Simulation summary

When Cs₂Ag₂Ni(SCN)₆·2H₂O [P2₁/c] is calculated with r2SCAN+rVV10, the mean Bader charge (H) is 0.62 e and the mean Bader charge (S) is 0.17 e.